r2SCAN+D3(BJ)-ATM predicts that Si replacing Ga in GaCu₃Sc₂ (space group R-3m) (1/4 substitution) has a ΔE_sub of -0.39 eV. PET-OMAD-S (machine-learned potential) predicts that Ge substituting for Al (next to 6 Rh and 2 Ru) in RuRh5Al6 (space group Immm) (1 in 12) has a ΔE_sub of 1.13 eV. r2SCAN+SOC predicts that Al replacing In (8-fold site) in In₃Ir (space group P4₂/mnm) (1/24 substitution) (remark: doubtful: it includes the strain energy of another functional's geometry) has a ΔE_sub of -0.28 eV. PET-OMAD-S (machine-learned potential) gives Cd substituting for Al in PtNi3Al4 (space group I4/mmm) (1 in 16) a ΔE_sub of 1.44 eV. LAK gives Ga substituting for Ti in TiS2 (space group I41/amd) (1 in 8) (remark: doubtful: it includes the strain energy of another functional's geometry) a ΔE_sub of 3.81 eV. MACE-MPA-0 (machine-learned potential) predicts that Ag replacing Ca in ilmenite-type calcium stannate (1/8 substitution) has a ΔE_sub of 6.38 eV. MS-PBEl gives Be substituting for Ga (next to 1 As, 2 P and 1 Sb) in Ga3PAsSb (space group Pmn21) (1 in 12) (remark: doubtful: it includes the strain energy of another functional's geometry) a ΔE_sub of 0.32 eV. GGA-PBEsol predicts that Sb replacing S (site 1 of 3) in LuLa₃BeS₇ (space group P6₃) (1/14 substitution) has a ΔE_sub of 3.72 eV. PET-OMAD-S+D3(BJ) (machine-learned potential) predicts that Ir substituting for Te (6-fold site) in β-As2Te3 (space group R-3m) (1 in 21) has a ΔE_sub of 0.71 eV. GGA-PBEsol gives Co replacing Rh in In₅RhCe (space group P4/mmm) (1/4 substitution) a ΔE_sub of 1.18 eV. PET-OMAD-S (machine-learned potential) gives Pd replacing Ir in SnIrY (space group Pnma) (1/8 substitution) a ΔE_sub of -0.42 eV. GGA-PBEsol predicts that Cd substituting for In in Ti3Ir4In (space group P4/mmm) (1 in 4) has a ΔE_sub of 0.42 eV. MACE-MPA-0 (machine-learned potential) gives N replacing S (site 1 of 2) in In₃Se₂S₂ (space group R3m) (1/8 substitution) a ΔE_sub of 1.33 eV. PET-OMat-S+D3(BJ) (machine-learned potential) gives Sb replacing Se (site 2 of 3) in Pt₂HfS₃Se₃ (space group P3m1) (1/12 substitution) a ΔE_sub of 2.35 eV. r2SCAN+rVV10 gives Co replacing Rh (5-fold site) in ZnRh₃La₂Si₄ (space group P-4m2) (1/12 substitution) a ΔE_sub of 0.90 eV. LDA predicts that Pb replacing Bi in BiSc₄Te₃ (space group I4/mmm) (1/4 substitution) (remark: doubtful: it includes the strain energy of another functional's geometry) has a ΔE_sub of 0.34 eV. BLYP gives Mn replacing Cu in Al₃CuNi₂ (space group P4/mmm) (1/4 substitution) (remark: doubtful: it includes the strain energy of another functional's geometry) a ΔE_sub of -0.15 eV. GGA-PBEsol predicts that Al replacing Ta in wolframite-type scandium tantalate (1/4 substitution) has a ΔE_sub of 5.57 eV. HSE gives Cu replacing Pd in Al₆PdCa (space group P4/mmm) (1/4 substitution) (remark: doubtful: it includes the strain energy of another functional's geometry) a ΔE_sub of 1.90 eV. PET-OMat-S (machine-learned potential) gives B replacing Zn in zinc silicate-II (1/12 substitution) a ΔE_sub of 0.62 eV. PET-OMat-S (machine-learned potential) predicts that Cd replacing In (next to 3 Cu, 3 In and 8 Ni) in In₄Cu₃Ni₅ (space group P3m1) (1/12 substitution) has a ΔE_sub of 0.33 eV. r²SCAN predicts that Zn replacing Ge in L12 Ni₃Ge (1/8 substitution) has a ΔE_sub of 0.64 eV. LDA gives Cl replacing O (site 3 of 4) in orthorhombic Mn₂Ca₃O₇ (space group Cmc2₁) (1/28 substitution) (remark: not the ground state; doubtful: it includes the strain energy of another functional's geometry) a ΔE_sub of 3.31 eV. r²SCAN gives Au replacing Co in L10 PtCo (1/16 substitution) (remark: doubtful: the cells may be in different spin or electronic states, so their differences needn't come from the stated change) a ΔE_sub of 0.69 eV.